Calculated properties

According to HSE06 ΔSCF on r²SCAN+rVV10 geometries, a C atom (bonded to 3 H and N; one of 4 alike) of intact adsorbed SiMe2(NMe2)2 on dried amorphous SiO2, with strained, exposed Si and 1.4 free OH per nm² (coverage 0.69 per nm²) (remark: its lab check passed, but had no case like this; one small patch, and a learned potential made the glass; the surface is metastable, as it has a lower form) has a C 1s binding energy (referenced to the vacuum level of the adsorbate-free surface, calibrated to one measured line) of 291.90 eV.

At the r²SCAN+rVV10 level, a lone Al adatom on a single pseudomorphic Al layer supported on Ru(0001) (remark: not checked against measurements; the added element's arrangement is assumed) shows a lowest hopping diffusion barrier of 0.230 eV.

According to ωB97X-D3(BJ), gaseous Ga(CH3O)F2 has a net dipole moment of 2.31 D.

At the HSE06 on r²SCAN geometries level, an In atom (bonded to 6 O; 2.71 Å from the defect) at an O vacancy holding one H (charge -1; as H on metal; the missing O was bonded to 1 In and 2 Ga; nearest metals Ga at 1.7 Å, Ga at 1.9 Å, In at 2.0 Å, In at 3.2 Å and Ga at 3.2 Å) in amorphous InGaO_x (In/Ga = 3/1) (remark: such values missed their lab check, which had only other elements; a learned potential made the glass; it may ionize in a larger cell; metals trap two of the electrons, and in HSE06 such forms are almost never as stable as charge +1) shows a C_Q(¹¹⁵In) of -211 MHz.

According to HSE06 ΔSCF on r²SCAN geometries, a Ga atom (neighbours O at 1.86, 1.89, 1.89, 1.97 and 2.04 Å; nearest metal Ga at 2.93 Å; 2.09 Å from the defect) at an O vacancy (charge +2; the missing O was bonded to 3 Ga; nearest metals Ga at 2.1 Å, Ga at 2.1 Å, Ga at 2.3 Å, Ga at 2.7 Å and Ga at 3.1 Å) in amorphous Ga2O3 (remark: not checked against measurements; a learned potential made the glass; without the cell's charged background, about 0.2 eV higher per unit of positive charge) has a core-electron binding energy shift ΔCEBE of Ga 2p from the Ga mean in the defect-free film of 0.30 eV.

At the LAK on r²SCAN geometries level, a Zn atom (bonded to 4 O; 3.55 Å from the defect) at an O vacancy holding one H (charge -1; as H on metal; the missing O was bonded to 2 Ga and 1 Zn; nearest metals Ga at 1.9 Å, Zn at 2.1 Å, Ga at 2.7 Å, Ga at 3.1 Å and Zn at 3.4 Å) in InGaZnO₄ (amorphous) (remark: such values missed their lab check; a learned potential made the glass; it may ionize in a larger cell; metals trap two of the electrons, and in HSE06 such forms are almost never as stable as charge +1) shows a ⁶⁷Zn quadrupolar coupling constant C_Q of 32.5 MHz.

According to RPBE ΔSCF on r²SCAN+rVV10 geometries, a surface Al atom (bonded to 6 Ru and 4 Al, and to I of the adsorbate; level with the adsorbate-free surface's top heavy atom) beside reacted SiH2I2 (split into SiH (on Ru), H (on Ru), I (on Ru) and I (on Al and Ru)) on clean RuAl(110) (at a coverage of 1.00/nm²) (remark: its lab check passed, but had no case like this; other products may be lower) has an Al 2p3/2 chemical shift referenced to the substrate's own Al 2p3/2 line of 0.71 eV.

According to rev-vdW-DF2, atomic H adsorbed on Si-terminated PtSi(011) (axes b < a < c) has a nearest-neighbour H_ads–Si_surf distance of 1.49 Å.

At the HSE06 on r²SCAN geometries level, an In atom (neighbours O at 2.03, 2.07, 2.11 and 2.13 Å; nearest metal Ga at 3.25 Å; 2.49 Å from the defect) at an O vacancy (charge +1; the missing O was bonded to 4 In; nearest metals In at 2.2 Å, In at 2.3 Å, In at 2.5 Å, In at 2.7 Å and Ga at 3.3 Å) in amorphous multicomponent oxide with In, Ga and Zn cations in a mole ratio of 4:1:1 (remark: a learned potential made the glass; it may ionize in a larger cell; this form is never the stable one in HSE06) shows an atomic s spin population ρ_s in the PAW sphere of 0.006 electrons, a p contribution to the atom's net spin in its projector augmented-wave (PAW) sphere of 0.000 electrons and a spin-up minus spin-down d occupation in the atom's PAW sphere of 0.001 electrons.

According to LAK on r²SCAN geometries, the 18 Ga atoms in amorphous multicomponent oxide with In, Ga and Zn cations in a mole ratio of 2:1:1 (quenched, defect-free, sample ID 5) (remark: such values missed their lab check; a learned potential made the glass) has a ⁷¹Ga C_Q magnitude averaged over all sites of 16.0 MHz and a site-averaged magnitude of the ⁷¹Ga NMR quadrupolar coupling C_Q (17 sites with 4 O in the first coordination shell) of 16.3 MHz.

At the transition-state theory on r²SCAN on r²SCAN+rVV10 geometries level, one Ar atom in amorphous Si₂₈B₂₄N₅₄C₈H₁₀ cell representing SiBCN with 8 at.% H (remark: not checked against measurements; the glass is a bond-switching model; may hold only below about 10^5 Pa; uncertain by an order of magnitude or more; a real film may be far more permeable) shows a log10 of the permeability coefficient in mol/(m·s·Pa) at infinite dilution and 25 °C, median over 5 simulation cells of -44.3.

At the r²SCAN+rVV10 level, Mg-Si co-doped wurtzite GaN with 16.7% Mg and 16.7% Si on the cation sites (zero stress, single Ga₃₂Mg₈Si₈N₄₈ SQS, homogeneous polarization switching via the nonpolar h-BN-like phase) shows a volume per cation site (TS) of 21.45 Å3, a transition-state c/a ratio of 1.367 and a theoretical energy gap (at the transition state) of 2.0 eV.